Simulation summary

Formula & Space group & Case & Method & Mean atomic volume [A^3/atom] \\
\hline
Ni$_{2}$Fe$_{2}$Co$_{2}$Pd & Cm, monoclinic & R3m order with 0% unlike pairs & MACE-MPA-0 (machine-learned potential) & 12.1 \\
GaBP2 & R3m & - & DFT-PBEsol & 15.6 \\